First-principles data

## pristine (111) facet of Al, ordered monolayer of the phosphonic acid C8H19O3P (R-PO(OH)2 → RPO3* + H2, R = octyl), 3.63 molecules per square nanometre, with 1 in the computational cell
r2SCAN+rVV10 on rev-vdW-DF2 geometries results
remark: not checked against measurements; a thicker slab binds a little more weakly
grafting energy per molecule from the vapour onto the ungrafted surface (favourable when negative): -3.87 eV

## pristine (0001) facet of Co, ordered monolayer of the amine C10H6F17N (R-NH2 → RNH2*, R = 1H,1H,2H,2H-perfluorodecyl), 2.72 molecules per square nanometre, with 1 in the computational cell
rev-vdW-DF2 results
remark: not checked against measurements
grafting energy per molecule from the vapour onto the ungrafted surface (favourable when negative): -1.63 eV
grafting energy per unit area from the vapour onto the ungrafted surface (negative = favourable): -4.4 eV/nm²
surface work function prior to functionalisation: 5.23 eV